Computed values

* gas-phase reaction Ag(tfac) → Ag + tfac, tfac: trifluoroacetylacetonato: PBE0-D3(BJ) Ag-O bond length to the leaving ligand in the reactant 2.186 Å, total Wiberg-Mayer bond order to the leaving ligand 0.46, total Bader charge of the departing ligand in the reactant complex -0.73 e, electronic dissociation energy to unrelaxed fragments 296 kJ/mol